We ran HSE06 with spin-orbit coupling on W2O5I2 [C2/m] and found that its energy gap E_g from the HSE06 hybrid functional with spin–orbit interaction is 0.74 eV, its HSE06 spin splitting at the valence band maximum is 0.000 meV, its linear spin-splitting coefficient at the valence band maximum (HSE06) is 0.00 eV Å, its Rashba contribution to the spin texture at the valence band edge (HSE06) is 0.00 %, its CB-edge spin splitting Δ_c from HSE06 is 0.000 meV and its CBM k-linear spin-splitting strength (HSE06+SOC) is 0.00 eV Å.